Computed values

* α-cristobalite SiO2(101) surface with 4.9 single silanol groups per nm², band of the O-H stretch of OH bonded to Hf (one mode per cell) at the reacting site after the step O-Hf(OMe)3* + H2O → O-Hf(OH)(OMe)2* + MeOH (earlier: Hf(OMe)4 monomer binds at O-H and loses OMe as MeOH), cell area 1.6 nm²: r²SCAN+rVV10 (remark: the product may have lower forms) mean bond distance of the stretching bonds 0.962 Å, k_∥ (Cartesian, interatomic, along the bond) 49.9 eV/Å²